Simulation summary

When Y2SeS2 (space group C2/c) is calculated with AM05 (remark: doubtful: it includes the strain energy of another functional's geometry), the formation energy is -2.0 eV per atom.

We ran DFT (PBEsol) on Hf6NiGe2 (space group P-62m) and found that its density of states within about 0.2 eV of the Fermi level is 0.891 states/eV per atom, its shear modulus (Hill average) is 67.98 GPa, its Young's modulus (Hill average) is 175.5 GPa, its elastic constant C11 is 231.3 GPa, its elastic constant C12 is 77.18 GPa and its elastic constant C13 is 118.1 GPa.

We ran DD-RSH-CAM on cubic CaZrF6 (+0.8% (001) biaxial strain) and found that its calculated band gap is 14.4 eV.

When CsVI3 (space group P63/mmc) is calculated with DFT (PBEsol) (remark: not the ground state), the net magnetic moment is 0.6 μB per atom.